DFT results

According to r2SCAN, VMoNi14 [Imm2] has an electronic DOS in a window of about ±0.4 eV centered on the Fermi energy of 1.449 states/eV per atom and an E_mix (ref. VNi7 and MoNi7, both P-6m2) of -1.665 meV atom⁻¹. At the PBEsol level, PtYSi [Pnma, #62] shows an electronic DOS in a window of about ±0.4 eV centered on the Fermi energy of 0.414 states/eV per atom. According to LAK, Ti2CAs [P63/mmc, #194] has an electronic DOS in a window of about ±0.4 eV centered on the Fermi energy of 0.545 states/eV per atom. At the r2SCAN+SOC level, an Ag substitutional on Au (site 3 of 4) in Ga3Au4Sb3 [P3m1, #156] (substitution level 1/12) shows an electronic DOS in a window of about ±0.4 eV centered on the Fermi energy of 0.352 states/eV per atom. According to r2SCAN, Ag3Pt2Pd3 [Amm2, #38] has an electronic DOS in a window of about ±0.4 eV centered on the Fermi energy of 0.758 states/eV per atom and an E_mix (ref. Pt5Ag3 and Pd5Ag3, both Amm2) of -16.62 meV atom⁻¹. According to HSE06, a Cd substitutional on Zn in ZnY3 [P4/mmm, #123] (substitution level 1/8) has an electronic DOS in a window of about ±0.4 eV centered on the Fermi energy of 1.002 states/eV per atom. According to PBEsol, the neutral Ni vacancy (next to 12 Ni) in Ni3Co [P-6m2, #187] (36-atom host supercell) has an electronic DOS in a window of about ±0.4 eV centered on the Fermi energy of 1.317 states/eV per atom, a spin polarization near the Fermi level of -70.10 %, a net magnetic moment of the simulation cell (spin only) of 32.45 μ_B and a max. atomic spin moment m_s of 1.741 μ_B. According to PBEsol, a neutral Ga vacancy in AgCu2GaS4 [Pmn21] (32-atom cell) has an electronic DOS in a window of about ±0.4 eV centered on the Fermi energy of 0.638 states/eV per atom. At the MS-PBEl level, a neutral Xe interstitial defect in SnAlTi2 [P4/mmm, #123] (32-atom host supercell) shows an electronic DOS in a window of about ±0.4 eV centered on the Fermi energy of 0.702 states/eV per atom. At the HISS level, Sr2Zn4InAl3 [P-4m2] shows an electronic DOS in a window of about ±0.4 eV centered on the Fermi energy of 0.312 states/eV per atom. According to r2SCAN+SOC, an As substitutional on N in GaInHf4N2 [P-6m2, #187] (substitution level 1/8) has an electronic DOS in a window of about ±0.4 eV centered on the Fermi energy of 0.324 states/eV per atom. According to HSE12, Cd substituting for Ag (site 1 of 3) in Ag2Cu [P-3m1] (1 in 24) has an electronic DOS in a window of about ±0.4 eV centered on the Fermi energy of 0.213 states/eV per atom. At the r2SCAN+rVV10 level, tetrataenite (FeNi) shows an electronic DOS in a window of about ±0.4 eV centered on the Fermi energy of 0.628 states/eV per atom, a spin polarization near the Fermi level of -57.09 % and a max. atomic spin moment m_s of 2.956 μ_B. In experiments on Fe0.5Ni0.5 (alloy, Fm-3m), the ordered moment is 2.6 μB (for Fe, neutron diffraction and magnetometry). According to TPSS, In substituting for Sn in Mg7Sn [I4/mmm] (1 in 9) has an electronic DOS in a window of about ±0.4 eV centered on the Fermi energy of 0.395 states/eV per atom. According to PBEsol, the neutral Sb vacancy (4-fold site) in PdCeSb2 [P4/nmm, #129] (32-atom host supercell) (remark: doubtful: the average over energy may be far from the value at the Fermi level itself, and can even change the other way) has an electronic DOS in a window of about ±0.4 eV centered on the Fermi energy of 2.176 states/eV per atom. At the PBEsol level, a neutral Mo vacancy (site 2 of 4) in Mo4C3 [R3m] (28-atom cell) (remark: doubtful: the average over energy may be far from the value at the Fermi level itself, and can even change the other way) shows an electronic DOS in a window of about ±0.4 eV centered on the Fermi energy of 0.479 states/eV per atom.